Simulation summary

Task: estimate the r2SCAN meta-GGA result for Ca2MgPt4Ge3 in P-4m2.
Answer: occupation n_5d per Pt atom 9.1, mean energy of the filled platinum 5d states measured from the Fermi level -3.81 eV, occupation n_4s per Ge atom 1.6, mean energy of the filled germanium 4s states measured from the Fermi level -9.28 eV, occupation n_4p per Ge atom 3.2 and mean energy of the filled germanium 4p states measured from the Fermi level -3.86 eV

Task: estimate the r2SCAN+rVV10 result for monoclinic arsenic oxychloride in P2_1/c.
Answer: occupation n_3p per Cl atom 5.3 and occupied Cl 3p band center relative to the valence band maximum -2.15 eV